Simulation summary

an isolated Kr⁰–Te⁰ atom pair (b = 0 trajectory on the lowest electronic state found, as a function of relative translational energy) was studied in scalar-relativistic PBE0 (remark: not checked against measurements), where its closest-approach distance at 1 eV equals 2.643 Å, its closest-approach distance at 3 eV equals 2.158 Å, its closest-approach distance at 10 eV equals 1.834 Å, its closest-approach distance at 30 eV equals 1.546 Å, its closest-approach distance at 100 eV equals 1.222 Å and its closest-approach distance at 300 eV equals 0.942 Å.
Within rev-vdW-DF2, a fully strained (unrelaxed in-plane) epitaxial V layer on Re(0001) (remark: the same calculation in r2SCAN+rVV10 missed its lab check on wetting) is found to have a formation energy per atom of monolayer 1 relative to the unstrained bulk metal (negative = wetting) of 0.06 eV, a ΔEf (ML 2) per atom vs. unstrained bulk metal of -0.07 eV, a ΔEf (ML 3) per atom vs. unstrained bulk metal of 0.10 eV, an excess surface energy of the monolayer-covered substrate over the bare substrate, bulk-metal reference of 0.15 J/m^2 and an E_buried − E_overlayer per film atom, for the first monolayer under the top substrate layer of -0.12 eV.
Within scalar-relativistic LDA, an isolated pair of neutral Ti and Cu atoms (lowest electronic state found, head-on collision, by centre-of-mass energy) (remark: not checked against measurements) is found to have a closest-approach distance at 1 eV of 1.632 Å, a closest-approach distance at 3 eV of 1.537 Å, a closest-approach distance at 10 eV of 1.362 Å, a closest-approach distance at 30 eV of 1.164 Å, a closest-approach distance at 100 eV of 0.926 Å and a closest-approach distance at 300 eV of 0.710 Å.
An interstitial Li atom complexed with Sn at the Si position (Li(i)–Sn(Si)) in α-quartz SiO2 (charge +1, atom: Sn with 4 O at 1.89 to 1.96 Å, part of the defect) was studied in DFT (r2SCAN), where its net Bader charge on Sn in the ground state equals 2.52 e.
hexagonal Zr2TlC (space group P6_3/mmc, hexagonal) (at the r2SCAN equilibrium geometry) was studied in LAK + Boltzmann transport with a constant mean free path (remark: the same calculation in r2SCAN missed its lab check; so anisotropic that a polycrystal's value can lie far from the mean), where its weak-field ordinary Hall coefficient at 295 K with the magnetic field along the a axis equals 12.9 ×10⁻¹⁰ m³/C, its ordinary part of the weak-field Hall coefficient at 295 K for H//c (RH < 0 if electron-like) equals 5.22 ×10⁻¹⁰ m³/C and its direction-averaged ordinary low-field Hall coefficient RH at 295 K (negative for electrons) equals 10.3 ×10⁻¹⁰ m³/C.
Within DFT (r2SCAN), slip by 1/2[1-10] on (110) in ZrN (space group Fm-3m) (remark: not checked against measurements) is found to have an unstable stacking fault energy γ_usf with relaxation only normal to the slip plane of 1407 mJ/m², a normalized displacement at the GSFE curve maximum, with atoms relaxed only normal to the fault plane of 0.37 and a τ_max (relaxed only along the normal) of 22.46 GPa.
An interstitial P atom (P(i)) in orthorhombic HfO2 (space group Pca2_1, orthorhombic) was studied in r2SCAN with HSE06 band edges (remark: a lower state may be missing), where its zero-phonon line (ZPL) for hole capture at q = -1 equals 3.32 eV, its dFC (hole capture, initial charge state -1) equals 1.38 eV and its emission FWHM at room temperature for hole capture in charge state -1 equals 0.69 eV.
the fcc Cu(111) / D019 Al3Y(0001) junction (lower crystal first, 19:3 ratio of surface cells, max. strain 0.5%, 7° between close-packed directions of adjacent crystals) was studied in RPBE (remark: the same calculation in r2SCAN missed its lab check; an idealized interface), where its work of adhesion between bottom Cu and top Al3Y equals 2.01 J/m^2.